Calculated properties

According to r²SCAN, an O atom (neighbours Ga at 1.85 Å (which has 5 O), Ga at 1.89 Å (4 O), Ga at 1.90 Å (5 O); 2.39 Å from the defect) at an O vacancy (charge +2; the missing O was bonded to 4 Ga; nearest metals Ga at 2.0 Å, Ga at 2.1 Å, Ga at 2.5 Å, Ga at 2.7 Å and Ga at 3.1 Å) in amorphous-phase Ga2O3 (remark: not checked against measurements; a learned potential made the glass; without the cell's charged background, about 0.2 eV higher per unit of positive charge; with the core hole its sign may differ) has an initial-state O 1s core-level binding energy shift relative to the O average in the defect-free film of 0.34 eV and an initial-state contribution to the O 1s binding energy shift, referenced to the same atom with no defect present of 0.74 eV.

According to optB88-vdW//rev-vdW-DF2, the reaction Si3H8* → SiH3SiH2* + SiH3* on Si-terminated Mo3Si(110) precovered with 3.0 CO per nm² (in-plane cell area 1.35 nm²) (remark: the same calculation in rev-vdW-DF2 missed its lab check on clean surfaces' barriers; an adsorbate has partly split) has an activation barrier for the back reaction starting from separately adsorbed products of 1.26 eV.

At the DD-RSH-CAM level, the C(Y) defect in trigonal yttrium oxyfluoride (remark: an unsure finite-size correction; the carriers may be the host's own; a charge may not be stable; the host's gap may be too wide; this method missed its lab check) shows a (4-/5-) charge transition level above the VBM of 7.61 eV and a (4-/5-) charge transition level below the CBM of 0.92 eV.

According to r²SCAN, the Ir_Cu-O_i pair in copper (Fm-3m, cubic) (108-site cell, d_pair = 2.08 Å, 4 host neighbors in common, CN(O–Cu) = 5) has a d_min(O-Cu) of 1.92 Å.

According to r²SCAN, palladium (Fm-3m, cubic) (pure shear stress on the (111) plane in the [-1-12] direction) (remark: a lower, probably false magnetic state was set aside) has a small-strain shear modulus of 28.4 GPa.

According to ωB97M-V//r²SCAN+rVV10 with a CCSD(T) cluster correction, the etch step (*Ge)SiF3 + HF(g) + H2O(g) → *GeH + H2O(g) + SiF4(g) (HF breaking the last Si-Ge back bond, with H2O as the proton's relay; once the site has reacted with 2 HF) on H-terminated Si0.5Ge0.5(100)-(2×1) surface with one H per dimer atom (initial bond lengths at one Si site: Si–F 1.58, 1.59, 1.59 Å, Si–Ge 2.37 Å, cell area 1.22 nm²) (remark: r2SCAN+rVV10 missed its lab check on barriers; a lower path may exist; one random arrangement of the alloy) has an E_a from the adsorbed state of 1.37 eV, a TS energy relative to separated reactants of 0.61 eV and a reverse barrier from the adsorbed products of 2.49 eV.

At the r²SCAN+rVV10 level, the band of the bend of OH bonded to two Al (the 2nd highest in wavenumber of 4 such; 2 modes per cell) at the reacting site after the step O-H* + Si(nPr)Cl3 → O-Si(nPr)Cl2* + HCl on hydroxylated α-Al2O3(0001), with 15.3 bridging OH per nm² (1.4 nm² cell) (remark: not checked against measurements; the product may have lower forms; less sure, as it couples to atoms that were held) shows an IR intensity per cell with the field normal to the surface of 35 km/mol.

At the r²SCAN+rVV10 level, (Be, Zr)-codoped AlN in the rocksalt structure (16.7% and 16.7% of cation sites, respectively) (σ = 0, single SQS configuration, Al32Be8Zr8N48) shows an average Bader charge of Al of 2.53 e, an average Bader charge of Zr of 2.36 e, an average Bader charge of Be of 1.74 e and an average Bader charge of N of -2.37 e.

At the r²SCAN + T-matrix and Boltzmann transport level, the Ru(Ga) defect in zinc-blende gallium(III) phosphide (F-43m, cubic) (q = +1, n_def = 1 × 10²⁰ cm⁻³, no scattering by free carriers) (remark: this method missed its lab check on dopants that give free carriers; the defect's scattering is probably a little low) shows a mean phonon-defect scattering rate at 0.5 THz (force-constant perturbation only) of 0.0014 ns⁻¹, a mean phonon-defect scattering rate at 1 THz (force-constant perturbation only) of 0.022 ns⁻¹, a mean phonon-defect scattering rate at 1.5 THz (force-constant perturbation only) of 0.18 ns⁻¹, a mean phonon-defect scattering rate at 2 THz (force-constant perturbation only) of 1.3 ns⁻¹ and a mean phonon-defect scattering rate at 3 THz (force-constant perturbation only) of 17 ns⁻¹.

At the LAK on r²SCAN geometries level, a Zn atom (bonded to 4 O at 1.94 to 2.00 Å) (the 3rd highest in coupling of 3 such) in gallium zinc oxide (amorphous, 1 Ga per 5 Zn) (quenched sample no. 7, free of defects) (remark: such values missed their lab check; a learned potential made the glass) shows a ⁶⁷Zn C_Q of -11.4 MHz.

At the r²SCAN+rVV10//rev-vdW-DF2 level, the reaction HF* + O* → OH* + F* on Ir(100) (remark: the same calculation in rev-vdW-DF2 missed its lab check; no saddle was found on the path; the top lies below the separated reactants or products) shows an E_a along the proposed path (from separately adsorbed reactants) of -0.04 eV.

At the r²SCAN level, migration of the In interstitial in tantalum diboride (P6/mmm, hexagonal) (remark: not checked against measurements; the ideal crystal is unstable in this method) shows a migration barrier within the (001) plane of 2.30 eV, an upper bound on the barrier to 3D long-range migration, E_m of 5.22 eV, a transition-state solution energy of In, highest saddle, vs. elemental bulk In of 14.91 eV, an energy of the true interstitial relative to the lowest-energy configuration, in which it occupies a host site of 0.46 eV and a migration barrier for purely interstitial diffusion, without occupying a host lattice site of 4.73 eV.

According to GGA-PBEsol, a perovskite superlattice with BaTiO3 and BaZrO3 layered parallel to the (111) plane (alternating layers 3 and 1 cation planes thick, mechanically free) (remark: not checked against measurements) has an energy measured from the phase-separated perovskites 0.75 BaTiO3 + 0.25 BaZrO3 of 17.5 meV per formula unit.

According to HSE, the Ga(Sn)-H(i) associate in rutile stannic oxide (P42/mnm, tetragonal) (charge +1, spin 1/2, about C1 symmetry, nucleus: Sn with 6 O at 2.06 to 2.07 Å, 4.77 Å from the atom with the most spin) (remark: the isotropic part lacks core polarization) has a Fermi contact term of the ¹¹⁹Sn hyperfine interaction of 14.0 MHz and an A_dip(¹¹⁹Sn) (A∥ = A_iso + 2A_dip) of -0.82 MHz.

At the rev-vdW-DF2 level, the band of the rock of CH3 bonded to C (the 2nd highest in wavenumber of 5 such; 2 modes per cell) at the reacting site after the step SiH3(NiPr2) → SiH3* + NiPr2* on clean Ru(0001) (in-plane cell area of 1.0 nm²) (remark: not checked against measurements; the product may have lower forms) shows an IR intensity per cell with the field normal to the surface of 2.4 km/mol.

At the r²SCAN+rVV10 level, (Li, Al)-codoped ZnO in the rocksalt structure (25% and 25% of cation sites, respectively) (σ = 0, single SQS configuration, Zn24Li12Al12O48) (remark: this method missed its lab check) shows an energy difference from the wurtzite phase, E − E_wurtzite of -26.0 meV per formula unit.